compound  case  theory  remark  electron affinity [eV]
ZrHfS2Se2  sheet  HSE06@PBE  -  4.7
BiSbS3  sheet, in-plane uniaxial ε = -0.75%, ⊥ shortest lattice translation  GGA-PBEsol  doubtful  5.2
indium monoselenide  sheet  r2SCAN meta-GGA  -  4.3
indium(III) telluride  sheet  HSE06+D3(BJ)  -  4.0
ZrSn2S6  sheet, lattice fixed to that of TiSn2S6  LAK  -  5.5
phosphorus  sheet  r2SCAN meta-GGA  -  4.1
HfZrSn2Se8  sheet  r2SCAN meta-GGA  -  5.2
GeSSe  sheet, under an in-plane biaxial strain of +1%  HSE06 hybrid DFT  doubtful  5.8
GeSnSe4  sheet, under an in-plane biaxial strain of +2.4%  HSE06 hybrid DFT  -  5.4
boron antimonide  sheet, under an in-plane biaxial strain of +1%  GGA-PBE  -  4.3
InGaSe2  sheet  GGA-PBEsol  doubtful  4.4
WMoSe4  sheet  HSE06@PBE  -  3.3
molybdenum ditelluride  sheet, under an in-plane biaxial strain of -2.4%  GGA-PBE  -  3.7
TiSSe  sheet, lattice fixed to that of SnSSe  GGA-PBE  doubtful  5.6
BiInBr6  sheet, +1.2% biaxial strain in its plane  HSE06 hybrid DFT  -  3.8
P2Te2S  sheet  GGA-PBE  -  3.8